Computed values

HSE06 ΔSCF on r2SCAN+rVV10 geometries predicts that an Al atom (in C9H23Al2O2; bonded to 2 O and 2 C) of the adsorbed product of the step O-SiMe3* + [AlMe2(OiPr)]2 → O-Al2Me3(OiPr)2* + SiMe4 (earlier: SiMe3(NMe2) binds at O-H and loses NMe2 as HNMe2) on OH-terminated α-cristobalite SiO2(101) bearing 4.9 single Si–OH groups per square nanometer (coverage 0.61 per nm²) (remark: its lab check passed, but had no case like this; its calibration, in a metal, may not carry over; the product may have lower forms) has an Al 2p3/2 binding energy (referenced to the vacuum level of the adsorbate-free surface, calibrated to one measured line) of 79.00 eV.